rock-salt MgO(100) covered by cubic LaH2(111) was studied in r2SCAN+rVV10 (remark: this method failed a lab check: work of separation), where its work of separation equals 0.556 J/m². cubic ZnS(110) covered by B2 PrMg(110) was studied in r2SCAN+rVV10, where its shortest distance across equals 2.82 Å and its interface dipole equals -0.917 eV. CdTe/Zn0.1875Mg0.8125S0.0625Te0.9375 on CdTe(001) was studied in HSE06+SOC, where its electron barrier from the first layer into the second equals 0.760 eV, its hole barrier from the first layer into the second equals 0.455 eV, its computed first layer's gap equals 1.27 eV and its computed second layer's gap equals 2.48 eV. Within r2SCAN+rVV10, rock-salt LiF(100) covered by cubic Li2S(111) is found to have a work of separation of 0.338 J/m², a shortest distance across of 2.00 Å and an interface dipole of 0.336 eV.